| Compound | Case | Functional | Remark | ΔE_B(In 1s, initial state) with respect to the pristine-film In average [eV] | Initial-state contribution to the In 1s binding energy shift, referenced to the same atom with no defect present [eV] |
|---|---|---|---|---|---|
| amorphous-phase InGaZnO4 | In atom (bonded to 5 O; 2.94 Å from the defect) at interstitial H (charge +1; as a hydroxyl; nearest metals Zn at 2.2 Å, Zn at 2.4 Å, Zn at 2.7 Å, In at 2.7 Å and In at 2.9 Å) | DFT-r2SCAN | not checked against measurements; a learned potential made the glass; without the cell's charged background, about 0.2 eV higher per unit of positive charge; with the core hole its sign may differ | -0.04 | 0.00 |